Computed values

Formula	Space group	System	Functional	Remark	Result
Cr<sub>2</sub>O<sub>3</sub> (0 1 0) surface	#71	slab thickness = 3.9 Å	r2SCAN	not the ground state	net moment 1.2 μB/atom
RuIrCu	-	(101)-oriented slab, around 10 angstroms thick, outermost copper swapped out for silver	vdW-DF-C09	-	work function 4.6 eV
Ti<sub>4</sub>Pd	#139	-	HSE06	-	density of states within about 0.2 eV of the Fermi level 0.961 states/eV per atom
CrIr<sub>2</sub>Zn	#123	-	LDA	doubtful: it includes the strain energy of another functional's geometry	energy of formation -0.2 eV/atom
BaZn	P63/mmc	(10-10) surface, 12.0 Å film	HSE06	-	computed band gap 0.0 eV
TaPt<sub>2</sub> (1 1 0) surface	#139	slab thickness = 9.5 Å	PBEsol	-	work function 5.0 eV
AcZnAsO	#129	-	MACE-MPA-0 (machine-learned potential)	-	energy of formation -1.9 eV/atom
ordered Hf<sub>0.8</sub>Ti<sub>0.2</sub>S<sub>0.2</sub>Se<sub>1.8</sub>	#8	-	PET-OMAD-S+D3(BJ) (machine-learned potential)	-	shear modulus (Hill average) 33.18 GPa; Young's modulus (Hill average) 79.82 GPa; Poisson's ratio (Hill average) 0.203
BiSF	#156	freestanding sheet, 1 monolayer	mBEEF	doubtful	ionization energy 7.5 eV
Rb2PbZnF6	Fm-3m	Cl substituting for F, 1 in 24	SevenNet-0+D3(BJ) (machine-learned potential)	-	substitution energy 1.9 eV
RbKAgP	#38	neutral P-on-Ag antisite defect, periodic cell with 32 atoms	HSE06	-	computed widest gap near the Fermi level 1.215 eV; computed gap between filled and empty levels 1.215 eV
BeTlBr<sub>3</sub> (0 0 1) surface	#12	slab thickness = 5.4 Å	LDA	doubtful: it includes the strain energy of another functional's geometry	surface energy 0.1 J/m2
Ag<sub>3</sub>AsSe<sub>4</sub> (1 0 0) surface	#31	slab thickness = 8.0 Å	PBEsol	-	electron affinity 4.0 eV
Ge6STe5	P1	neutral Te-on-Ge antisite (site 5 of 6), 24-atom cell	PBEsol	-	mean outward shift of the defect site's first shell of neighbours 0.551 Å; largest shift of a host atom 0.562 Å
TiVFeCo	#216	Zr dopant on a Ti site, 1/8 substitution	r2SCAN	doubtful	substitution energy 0.8 eV
MoSn<sub>2</sub>	#140	neutral Mo-on-Sn antisite defect, 24-atom supercell, Mo-rich conditions	SevenNet-0 (machine-learned potential)	-	defect formation energy 0.7 eV
Cu<sub>2</sub>HgSiTeS<sub>3</sub>	#8	-	LDA	-	computed band gap 0.2 eV
VGeO<sub>4</sub>	#109	-	PBEsol	-	largest spin moment on one atom 0.988 μB
Zn2CdHgTe2Se2	C2	-	SevenNet-0+D3(BJ) (machine-learned potential)	-	transverse speed of sound in a polycrystal 1.373 km/s; elastic Debye temperature 151.3 K
Na3Ag3Mn3Te5S	P3	far pair	r2SCANh	not the ground state; doubtful: it includes the strain energy of another functional's geometry	interaction energy of the pair (negative for attraction) -0.041 eV
FrLuS2	-	(11-20) film, about 8 Å thick (on the ordered crystal's own axes)	HSE06	-	computed smallest direct gap 3.170 eV
Hf<sub>3</sub>CrAl<sub>2</sub>C<sub>2</sub>	#156	B dopant on a C site (next to 3 Cr and 3 Hf), 1/8 substitution	HSE06	-	net spin moment of the cell 9.969 μB; largest spin moment on one atom 2.528 μB
MgCd<sub>3</sub>Zn<sub>2</sub>Se<sub>6</sub>	#8	S dopant on a Se site (site 4 of 6), 1/18 substitution	HSE06	-	computed widest gap near the Fermi level 2.007 eV; computed gap between filled and empty levels 2.007 eV
Pt<sub>2</sub>Cu	-	(001)-oriented slab, around 11 angstroms thick, outermost platinum swapped out for palladium	r2SCAN	-	density of states within about 0.2 eV of the Fermi level 1.107 states/eV per atom